Computed values

formula	system	theory	remark	quadrupole coupling C_Q of ⁷¹Ga [MHz]	field-gradient asymmetry η
amorphous InGaZnO₄	Ga atom (bonded to 4 O; 3.55 Å from the defect) at an O vacancy holding two H (charge 0; as two H on metals; the missing O was bonded to 1 In and 2 Ga; nearest metals Ga at 2.0 Å, Ga at 2.0 Å, In at 2.4 Å, Zn at 2.9 Å and Zn at 3.0 Å)	r2SCAN	such values missed their lab check; a learned potential made the glass	-5.6	0.69